Simulation summary

compound  symmetry  system  functional  remark  surface energy [J/m^2]  expt.
(100)-oriented D022 TiAl$_{3}$ surface  I4/mmm  3.8 Å film  GGA-PBE  doubtful: it includes the strain energy of another functional's geometry  1.7  -
(11-20)-oriented rhombohedral Ga$_{2}$Al$_{2}$C$_{3}$ surface  R-3m  8.4 Å film  PET-MAD-S 1.6 (machine-learned potential)  -  1.9  -
(100)-oriented orthorhombic Ni$_{2}$GaBi surface  Pmn2$_{1}$  4.0 Å film  GGA-PBE  -  1.0  -
(110)-oriented chalcopyrite AgInS$_{2}$ surface  I-42d  4.1 Å film  GGA-PBEsol  -  0.4  -
(11-20)-oriented trigonal Nb$_{2}$CN surface  P3m1  8.1 Å film  GGA-PBEsol  -  1.7  -
(100)-oriented monoclinic NiCu surface  C2/m  12.1 Å film  MEAM (force field)  -  1.3  -
(100)-oriented orthorhombic TiNbSi$_{4}$ surface  Pmma  3.6 Å film  GGA-PBEsol  -  1.9  -
(11-20)-oriented trigonal ordered AlP$_{0.5}$Sb$_{0.5}$ surface  P3m1  14.3 Å film  GGA-PBEsol  -  0.5  -
(001)-oriented orthorhombic Co$_{2}$Pd surface  Immm  15.8 Å film  PET-OMat-S (machine-learned potential)  -  2.5  -
(10-10)-oriented hcp Ti surface  -  15.1 Å film  MEAM (force field)  -  2.3  Ti (P63/mmc): mean surface energy 1.7 J/m²
PtSnS  P213  (001) surface, 9.2 Å film  GGA-PBE  -  0.9  -
In3PAsSb  Imm2  (010) surface, 4.4 Å film  GGA-PBEsol  -  0.5  -
(311)-oriented face-centered cubic Mg surface  -  8.1 Å film  r²SCAN  -  0.8  Mg (P63/mmc): mean surface energy 0.79 J/m²
(10-10)-oriented trigonal HfTa$_{2}$C$_{3}$ surface  P-3m1  11.1 Å film  GGA-PBE  -  3.7  -
(100)-oriented orthorhombic TiSi surface  Cmmm  9.1 Å film  PET-MAD-S 1.6 (machine-learned potential)  -  1.7  -
(11-20)-oriented trigonal Co$_{2}$NiSi$_{6}$ surface  P-3m1  3.8 Å film  r²SCAN  -  1.7  -
(100)-oriented monoclinic ordered Si$_{1.5}$Ge$_{0.5}$C surface  C2  9.9 Å film  GGA-PBEsol  -  1.5  -
(110)-oriented tetragonal SiSe$_{2}$ surface  I-42d  8.5 Å film  DFT-LDA  doubtful: it includes the strain energy of another functional's geometry  0.6  -
(100)-oriented tetragonal WO$_{3}$ surface  P4/ncc  7.9 Å film  GGA-PBEsol  -  0.9  -
(010)-oriented alpha-Ga surface  -  11.6 Å film  GGA-PBE  -  0.8  Ga (Cmce): mean surface energy 0.77 J/m² (293 K)
Mn2Fe3  C2/m  (100) surface, 3.5 Å film  SevenNet-0 (machine-learned potential)  -  1.9  -
(010)-oriented orthorhombic Hf$_{2}$TiCN$_{2}$ surface  Imm2  9.0 Å film  r²SCAN  -  1.6  -
(001)-oriented orthorhombic BaCO$_{3}$ surface  Pnma  8.9 Å film  DFT-LDA  -  0.6  -
(110)-oriented body-centered cubic K surface  -  18.7 Å film  r²SCAN  doubtful: it includes the strain energy of another functional's geometry  0.1  K (bcc, Im-3m): mean surface energy 0.149 J/m²